r2SCAN run on amorphous InGaZnO4, Zn atom (bonded to 4 O; 3.33 Å from the defect) at interstitial H (charge -1; as H on metal; nearest metals Zn at 1.7 Å, Zn at 1.7 Å, In at 2.6 Å, Ga at 3.3 Å and Zn at 3.3 Å) (remark: not checked against measurements; a learned potential made the glass; usually not the lowest form at this charge; without the cell's charged background, about 0.2 eV higher per unit of positive charge; with the core hole its sign may differ) finished: initial-state Zn 1s core-level binding energy shift relative to the Zn average in the defect-free film = -0.41 eV, defect-induced initial-state shift in the Zn 1s binding energy of the same atom = 0.12 eV